First-principles data

According to ωB97M-V//ωB97X-D3(BJ), gaseous TeCl(NHMe) (name: chloro(methylamido)tellurium) has a Te 5p character of the added electron's orbital in the geometry-optimised anion of 68 %, a N 2p character of the added electron's orbital in the geometry-optimised anion of 16 %, a Cl 3p character of the added electron's orbital in the geometry-optimised anion of 12 % and an rms radius of the anion orbital holding the extra electron after geometry relaxation of 2.0 Å.
According to DD-PBE0 on HSE06 geometries, a lattice vacancy in C [#227] (q = -1, S = 3/2, approximately T_d symmetry) (remark: such values missed their lab check; not corrected for spin contamination; values under 150 MHz may be the supercell's) has a D_SS of 0.00 MHz and a magnitude of the zero-field splitting parameter E (spin-spin contribution only) of 0.00 MHz.
At the PBEsol on r2SCAN+rVV10 geometries level, rutile-type TiO2 with 1 Ge substituted for Ti per 8 formula units (C2/m film in (110) orientation, epitaxial strain η = +2%, ideal rutile axes labeled so that a ≤ b) (remark: this method missed its lab check; for one orientation of the dopants) shows an optical relative permittivity parallel to a of 6.74, a bb component of the electronic dielectric tensor of 6.74 and a high-frequency relative permittivity parallel to the c axis of 8.09.
At the B3LYP-D4/C-PCM level, the sixth transition state in the aqueous cleavage of the Si-N bond of Si(NH2)2F-NHSiH3 (a cluster model of silicon nitride) by HF (4 further explicit waters, etchant at 1 mol/L, associative path; at this point: Si-N breaks) shows a distance between the central Si and the leaving N of 2.620 Å and an imaginary frequency magnitude of 76 1/cm.
According to PBEsol on r2SCAN+rVV10 geometries, a polar o-phase (Pca21) ZrO2 (010) film with 6 layers of metal ions and vacuum on both sides (bulk P along [001], H2O surface density of 2 per 27 Å² on each of the two faces) (remark: not checked against measurements) has a formation energy relative to monoclinic P21/c bulk and gas-phase H2O at 0 K of 3.7 meV per cation and an E_rel of the parent crystal (reference: bulk monoclinic P21/c) of 52.3 meV per cation.
According to r2SCAN+rVV10 on r2SCAN geometries, interstitially incorporated La in amorphous AlN (in charge state +2, E_F = (E_VBM + E_CBM)/2, averaged over the most favourable site per cell) (remark: not checked against measurements; a learned potential made the glass; charge or spin leaves the guest in some cells; an electronic state is unsure; the glass settled further in some cells) has a heat of solution relative to bulk La of -0.21 eV and an E_sol (ref. free La atom) of -4.42 eV.
At the PBE0-D3(BJ) level, gaseous B(NEt2)3 shows a r(B-N) between the central atom and the ligand of 1.439 Å, an IAO partial charge of the central B atom of 0.34 e and an atoms-in-molecules (AIM) charge of the central B atom of 2.24 e.
At the r2SCAN level, an In atom (bonded to 4 O at 2.02 to 2.17 Å) in amorphous InGaZnO4 of low density (5.24 g/cm³) (defect-free, quenched sample 4) (remark: such values missed their lab check, which had only other elements; a learned potential made the glass) shows an indium-115 quadrupolar coupling C_Q of 328 MHz and an electric-field-gradient (EFG) asymmetry η of 0.74.
According to PBEsol, perovskite SrTiO3 with 1 La for Sr and 1 Al for Ti in 8 formula units (one quasi-random cell, stress-free, space group P1, pseudocubic axes a ≤ b ≤ c, single domain at 0 K and fixed strain) (remark: the same calculation in r2SCAN+rVV10 missed its lab check; the cell is polar, so this may be a frozen ferroelectric's response; omits the quantum motion that keeps real SrTiO3 non-polar) has an average total (electronic + ionic) dielectric constant of 287, a static dielectric constant along a of 328, a b-axis static dielectric constant of 286 and a static dielectric tensor component ε_cc of 248.
According to ωB97X-D3(BJ), gaseous Y(OMe)2 (name: dimethoxoyttrium) has a center-to-ligand Y-O separation of 2.000 Å and a θ(O–Y–O) of 120 degrees.
At the harmonic transition-state theory on RPBE//rev-vdW-DF2 level, the reaction HF* → F* + H* on Co/Si-terminated CoSi(100) shows a log10 of the rate constant of the forward reaction in s⁻¹ at 200 °C of 7.0, a log10 of the rate constant of the forward reaction in s⁻¹ at 300 °C of 7.8, a log10 of the rate constant of the forward reaction in s⁻¹ at 400 °C of 8.4, a log10 k_b (s⁻¹ per site, unit coverages) at 300 °C of -0.2 and a log10 γ at 300 °C, γ = reaction probability per gas-surface collision of -6.2.
At the RPBE ΔSCF on r2SCAN+rVV10 geometries level, a C atom (in C12H11Mo; bonded to H, 2 C and Mo, and to Mo of the surface; C-C 1.43 to 1.45 Å, C-Mo 2.22 Å, C-surface Mo 2.35 Å) of reacted Mo(C6H6)2 (split into C12H11Mo (on Mo) and H (on Mo)) on Mo(110) (clean surface) (coverage 0.89 × 10¹⁴ cm⁻²) (remark: not checked against measurements; other products may be lower) shows a core-level C 1s binding-energy shift (relative to C bonded to H, 2 C and Mo in gaseous Mo(C6H6)2, after adding the adsorbate-free surface's work function) of -0.76 eV.
At the CCSD(T)//ωB97X-D3(BJ) level, the gas-phase dissociative ionization e⁻ + AsCl2(NEtMe) → AsCl(NEtMe)⁺ + Cl + 2 e⁻ (remark: not checked against measurements) shows a thermodynamic threshold energy at 0 K of 9.96 eV.
According to PBEsol, a single Ru adatom at an A step (with a square microfacet), with Bi in every third site of its edge, of Ru(0001) (remark: the adatom is metastable, as it's lower once it enters or rearranges the surface; functionals disagree on its spin; the added element's arrangement is assumed) has a nearest-neighbor Ru distance at the step foot of 2.45 Å, an adatom Bader charge at the step's foot of -0.03 e and an absolute Hirshfeld spin moment at the foot of the step of 0.00 Bohr magnetons.
According to RPBE, W-for-Si substitution at the (211) twin boundary in C11b WSi2 (interface area per antisite atom A = 0.85 nm²) (remark: not checked against measurements) has a solute segregation energy to the energetically preferred site from a substitutional site in bulk WSi2 (negative if bound) of -3.08 eV.
At the ωB97M-V/SMD//B3LYP-D4 with 12 explicit outer waters plus a DLPNO-CCSD(T) correction found without them level, [Ta(O2)2(OH)2(H2O)]⁻ + H2O2 = [Ta(O2)3(H2O)2]⁻ + H2O (aqueous) (ligand, in any protonation state: peroxide) (remark: not checked against measurements, and ωB97M-V/SMD's mean absolute error on binding constants is 1.8 log units) shows a log_10 K (25 °C) of 5.6.
According to r2SCAN, a Pt/a-HfO2/Pt metal–insulator–metal (MIM) stack with (111) electrode faces (remark: one small model of the interface) has a sheet density of Bader electrons gained by the electrode of 0.73 per nm².
According to ωB97M-V//ωB97X-D3(BJ), the reaction MoCl2(OH)(g) + e⁻ → MoCl2(g) + OH⁻(g) (remark: not checked against measurements) has a thermodynamic threshold energy at 0 K of 2.55 eV.
At the ωB97X-D3(BJ) level, the reactant complex of the gas-phase oxidative addition Pt(acac)2 + HCl → PtH(acac)2Cl (singlet; acac: acetylacetonate) shows a r(Cl–H) of the scissile bond of 1.30 Å, a Mayer bond order of the Cl–H bond broken in the reaction of 0.93, a r(Pt–Cl) for the bond made in the reaction of 4.53 Å, a MBO(Pt–Cl) for the bond formed during the reaction of 0.00, a r(Pt–H) for the bond made in the reaction of 3.27 Å and a MBO(Pt–H) for the bond formed during the reaction of 0.00.
According to LAK, Mo6LaS8 [#148] (after r2SCAN structural relaxation) has a ballistic conductance per unit area across the (0001) plane of 0.225 ×10¹⁵ S/m², a ballistic conductance per unit area across the (10-10) plane of 0.105 ×10¹⁵ S/m², a ballistic conductance per unit area across the (11-20) plane of 0.104 ×10¹⁵ S/m² and a ballistic conductance per unit area across the (10-11) plane of 0.153 ×10¹⁵ S/m².
At the CCSD(T)//ωB97X-D3(BJ) level, the reaction GaCl3(NH3)(g) + e⁻ → GaCl2(NH3)⁻(g, weakly bound fragment complex) + Cl(g) (remark: not checked against measurements) shows a thermodynamic threshold energy at 0 K of 2.11 eV.
At the LDA level, polar orthorhombic (Pca21) Hf0.5Zr0.5O2 with Lu on 12.5% of the cation sites and compensating vacancies on 3.12% of the O sites (stress-free, one quasi-random Hf14Zr14Lu4O62 cell) (remark: not checked against measurements) shows a mean electronic dielectric constant of 5.17.
According to PBEsol, ytterbium-doped AlN, hexagonal BN-like polymorph with planarity enforced, 25% cation-site doping (σ = 0, single SQS configuration, Al36Yb12N48) (remark: the same calculation in HSE06 missed its lab check; 4f levels left out) has a computed E_g (counting any defect levels) of 1.8 eV.
At the transition-state theory with Eckart tunneling on ωB97M-V//ωB97X-D3(BJ) level, the gas-phase reaction CoCp(CO) + C6H5OH → CoH(OC6H5)Cp(CO) (second reactant: a molecular model of a phenolic hydroxyl; surface modeled: an oxidised carbon mask, or a resist) (remark: not checked against measurements; needs a change of spin, so may be far slower) shows a log10 k (k in cm³ molecule⁻¹ s⁻¹, 100 °C, singlet path, high-pressure limit) of -29.4, a log10 k (k in cm³ molecule⁻¹ s⁻¹, 200 °C, singlet path, high-pressure limit) of -26.7, a log10 k (k in cm³ molecule⁻¹ s⁻¹, 300 °C, singlet path, high-pressure limit) of -24.9 and a log10 k (k in cm³ molecule⁻¹ s⁻¹, 400 °C, singlet path, high-pressure limit) of -23.7.
At the r2SCAN+rVV10 level, 4-atom Cu cluster on clean Ge(100), p(2×2) asymmetric-dimer reconstruction (minimum-energy piled-up or vertical arrangement) (remark: may include a change of the surface itself; an atom lies within the surface) shows a r_min(Cu-Cu) within the cluster of 2.42 Å, a distance to the nearest surface Ge atom of 2.34 Å, a Bader net charge on the supported cluster (positive = electron-deficient) of 0.30 e, a Hirshfeld-partitioned net spin moment on the supported cluster of 0.0 Bohr magnetons and a cluster–support adhesion energy, E_adh (gas-phase cluster fixed in the adsorbed geometry as reference, positive for binding) of 8.43 eV.
At the LAK on r2SCAN geometries level, an In atom (with a share of the trapped electrons; neighbours O at 2.15, 2.17 and 2.36 Å; nearest metal Ga at 2.69 Å; 3.96 Å from the defect) at interstitial H (charge -1; as a hydroxyl; nearest metals Zn at 2.5 Å, Ga at 2.5 Å, In at 2.7 Å, Ga at 2.8 Å and Ga at 2.8 Å) in amorphous oxide with a metal composition of In:Ga:Zn = 2:2:1 (remark: such values missed their lab check, which had only other elements; a learned potential made the glass; metals trap two of the electrons, and in HSE06 such forms are almost never as stable as charge +1; the sign means little, as η is near 1) shows an indium-115 quadrupolar coupling C_Q of 370 MHz and an electric-field-gradient (EFG) asymmetry η of 0.94.
According to rev-vdW-DF2//r2SCAN+rVV10, the reaction 1/2 Br2(g) → Br(surface) on initially bare Si(100), with buckled dimers (p(2×2)), after adsorbing 10.2 Br per nm² (1.18 nm² cell) (remark: r2SCAN+rVV10 missed its lab check on metals; a rebuilt layer, which a real surface needn't reach) has a mean reaction energy between zero coverage and this coverage of -1.75 eV and an average ΔE of reaction over the coverage range from 8.5 per nm² to the present coverage of -1.31 eV.
According to RPBE//r2SCAN+rVV10, the reaction Al* + 3 F* + 2 Zn(C2H5)2(g) → Al vacancy + AlF(C2H5)2(g) + 2 ZnF(C2H5)(g) at a top Al atom (originally bonded to 5 F) on amorphous AlF3 (1.39 nm² cell) (remark: r2SCAN+rVV10 missed its lab check on which materials etch; one site of one small amorphous model) has an overall reaction energy per atom removed of 3.66 eV.
At the ωB97M-V//ωB97X-D3(BJ) level, the electron-attachment-induced fragmentation of vapor-phase C2F3 into C2F2⁻ and neutral F (parent molecule: trifluorovinyl radical) (remark: not checked against measurements) shows a thermodynamic threshold energy at 0 K of 2.62 eV.
According to r2SCAN+rVV10, one Rh atom on a free-standing pristine SnS2 monolayer with the octahedral 1T structure (remark: not checked against measurements) has a permeation barrier across the sheet, referenced to the landing site of 2.00 eV.
At the LAK + Landauer transport level, Cu substituting for Al at the (101)[010] symmetric tilt grain boundary in θ-CuAl2 (1.08 solute atoms per nm²) (remark: the same calculation in r2SCAN missed its lab check on pure metals' clean boundaries; a lower structure of the clean boundary exists; may not be converged) shows a Δγ_GB (specific resistance change from the clean GB) of -0.018 fΩ m², an areal resistance of 0.659 fΩ m², a mean probability of electron backscattering at the interface of 38.7 % and a Landauer conductance per unit area of 0.5870 ×10¹⁵ S/m².
At the r2SCAN molecular dynamics level, one impact of a neutral 8 eV He atom on bare W(100) (incident along the normal, on a line that passes 1.27 Å from W at the top and 1.01 Å from W 1.5 Å below the top, slab at 0 K, at the moment of the greatest force on the projectile) (remark: one trajectory, not a mean) shows a force on the bombarding species of 11.5 eV/Å, a separation between the projectile and its nearest W neighbour of 1.46 Å, a depth of the incident particle beneath the highest host atom (negative when above) of -0.57 Å and a projectile kinetic energy of 3.59 eV.